thermal ALD of ScSi on Sc/Si-terminated ScSi(010) (axes c < a < b) from ScCp3, then Si3H8, doses: 10 Pa for 2 s then 100 Pa for 10 s, with 5 s purges / a mean-field microkinetic model on optB88-vdW//rev-vdW-DF2 (worse than guessing on published processes) (remark: this model missed its lab check; the model has no silicide that is richer in Si; the precursor already loosens a ligand as it lands; the model has no sink for the precursor's carbon, so any that stays limits growth; no growth of ScSi, with solid SiC favoured; that may be false, as this functional puts deposition too far uphill) / net Sc gain per ALD cycle at a substrate temperature of 200 °C: 0.00 atoms/nm² / net Sc gain per ALD cycle at a substrate temperature of 300 °C: 0.00 atoms/nm²